First-principles data

m-HfO2 (111) slab in vacuum (P21/c, 2 cation layers), clean surface | LDA on r2SCAN+rVV10 geometries (remark: not checked against measurements) | γ_surf (mean of both faces): 1.61 J/m2 | energy with respect to the bulk monoclinic (P21/c) phase: 1224.9 meV per cation | unsigned vacuum potential jump ΔV_vac between opposite faces: 0.00 eV
antipolar o-ZrO2 (100) film (Pbca, freestanding, 6 cation layers thick), indexed with a = 10.1 Å, b = 5.3 Å, c = 5.1 Å, 2 × (O → NH) per 27 Å² on each surface | LDA on r2SCAN+rVV10 geometries (remark: not checked against measurements) | γ_surf (mean of both faces, relative to the crystal and free NH3 and H2O at 0 K): 2.88 J/m2 | relative energy (references: monoclinic P21/c bulk, free NH3 and free H2O, 0 K): 827.7 meV per cation | E(parent bulk) − E(monoclinic P21/c bulk): 26.4 meV per cation | total-energy change per substitution of NH for O on the bare film, with uptake of NH3 and release of H2O (negative when energetically favoured): 0.776 eV